Calculated properties

According to LAK + Landauer transport, Zn-decorated Σ5 (210)[001] symmetric tilt GB in face-centred cubic Cu (dopant on Cu site, 1.17 dopant atoms/nm²) (remark: the same calculation in r2SCAN missed its lab check on pure metals' clean boundaries; may not be converged) has a ΔRA relative to the clean boundary of -0.010 fΩ m², a RA of 0.135 fΩ m², an average electron reflection coefficient of 13.5 % and an area-normalised Landauer conductance, G/A of 0.9986 ×10¹⁵ S/m².